First-principles data

Q: What does GGA-PBEsol give for monoclinic Cs2GeSeTe (P2_1/m)?
A: The hole effective mass (harmonic mean over directions) is 0.517 m_0.

Task: estimate the r²SCAN result for Hf2AlSiGe (Imm2).
Answer: ΔHf -0.60 eV/atom

Task: estimate the MACE-MPA-0 (machine-learned potential) result for tetragonal cesium gold bromide (Cs3AuBr2) (I4/mmm).
Answer: cell volume per atom 49.1 A^3/atom

Task: estimate the GGA-PBEsol result for InGeGaTe3 (I4mm) (-1% biaxial strain in the (100) plane).
Answer: theoretical E_gap 0.00 eV

Q: What does HSE give for hexagonal Cu-In-Al compound Cu6InAl (P-6m2) (remark: doubtful: it includes the strain energy of another functional's geometry)?
A: The ΔHf is -0.09 eV/atom.

Q: What does SCAN+rVV10 give for PtRh3 (P4/mmm) (on the lattice of PtAu3)?
A: The near-Fermi-level density of states (DOS, window half-width ≈ 0.2 eV) is 1.677 states/eV per atom and the ⟨vF⟩ is 3.478 10⁵ m/s.

Q: What does MS2 give for hexagonal rubidium indium thallium selenide (RbIn2TlSe4) (P-6m2)?
A: The cell volume per atom is 27.5 A^3/atom.

Q: What does r²SCAN give for tetragonal barium lanthanum silver oxide (BaLaAgO4) (I4mm)?
A: The cell volume per atom is 15.5 A^3/atom.